Simulation summary

When a Zn atom (bonded to 4 O; 3.72 Å from the defect) at an O vacancy with two H 4.3 Å away (charge 0; as two H on metals; the missing O was bonded to 4 In; the metals nearest to the vacant site are In at 2.2 Å, In at 2.7 Å, In at 2.7 Å, In at 2.9 Å and Zn at 3.0 Å) in amorphous In-Zn oxide (In:Zn = 1:2) is calculated with r2SCAN (remark: not checked against measurements; a learned potential made the glass; includes a lasting rearrangement of the glass; with the core hole its sign may differ), the Zn 1s binding energy shift in the initial-state approximation, relative to the Zn mean in the pristine film is -0.60 eV and the initial-state chemical shift of the Zn 1s XPS binding energy from the same atom's defect-free value is -0.31 eV.
When a Zn atom (bonded to 4 O; 3.80 Å from the defect) at an O vacancy with one H 2.1 Å away (charge -1; as H on metal; the missing O was bonded to 1 Ga and 2 Zn; the metals nearest to the vacant site are Ga at 1.4 Å, Zn at 1.7 Å, Zn at 1.7 Å, Zn at 2.9 Å and Ga at 3.2 Å) in amorphous oxide of Ga and Zn in the atomic ratio 1:5 is calculated with r2SCAN (remark: not checked against measurements; a learned potential made the glass; metals trap two of the electrons, and in HSE06 such forms are almost never as stable as charge +1; without the cell's charged background, about 0.2 eV higher per unit of positive charge; with the core hole its sign may differ), the Zn 1s binding energy shift in the initial-state approximation, relative to the Zn mean in the pristine film is -0.12 eV and the initial-state chemical shift of the Zn 1s XPS binding energy from the same atom's defect-free value is -0.09 eV.
When a Zn atom (bonded to 5 O; 2.71 Å from the defect) at interstitial H (charge +1; as a hydroxyl; nearest metals In at 2.5 Å, In at 2.6 Å, Ga at 2.6 Å, Zn at 2.7 Å and In at 2.7 Å) in amorphous multicomponent oxide with In, Ga and Zn cations in a mole ratio of 2:1:3 is calculated with r2SCAN (remark: not checked against measurements; a learned potential made the glass; without the cell's charged background, about 0.2 eV higher per unit of positive charge; with the core hole its sign may differ), the Zn 1s binding energy shift in the initial-state approximation, relative to the Zn mean in the pristine film is 0.64 eV and the initial-state chemical shift of the Zn 1s XPS binding energy from the same atom's defect-free value is 0.23 eV.